Q: What does r2SCAN on r2SCAN+rVV10 geometries give for a surface Hf atom (bonded to 6 O, and to N of the adsorbate; 1.5 Å below the adsorbate-free surface's top heavy atom) beside the adsorbed product of the step O-H* + Ta(NMe2)5 → O-Ta(NMe2)4* + HNMe2 on amorphous HfO2 with 6.7 OH per nm² (coverage 0.84 per nm²) (remark: one small patch, and a learned potential made the glass; the product may have lower forms)?
A: The ground-state Bader charge of Hf is 2.63 e and the Hf Bader charge (core-hole state, incl. hole charge) is 2.75 e.